Calculated properties

Formula	Space group	Functional	Incompressibility [GPa]
SrCaMgS3	C2/c	CAM-B3LYP	60